Calculated properties

When Al(CH3CH(CH2)CH3)2(ads) on CoAl(110) terminated by a mixed Al/Co layer is calculated with rev-vdW-DF2, the shortest bond from adsorbate Al to surface Co is 2.34 Å, the Al-C bond length within the adsorbate is 2.00 Å, the longest C-C bond length within the adsorbate is 1.53 Å and the C-H bond length within the adsorbate is 1.15 Å.
We ran rev-vdW-DF2 on Al(CH3)3Cl adsorbed on Co(0001) (remark: a bond is so stretched that an adsorbate may be little more than its pieces; some starts fell apart, so it may be short-lived) and found that its shortest bond from adsorbate Al to surface Co is 2.38 Å, its shortest bond from adsorbate C to surface Co is 2.11 Å, its shortest bond from adsorbate H to surface Co is 1.79 Å, its shortest bond from adsorbate Cl to surface Co is 2.49 Å, its longest C-H bond length within the adsorbate is 1.16 Å and its Al-C bond length within the adsorbate is 1.97 Å.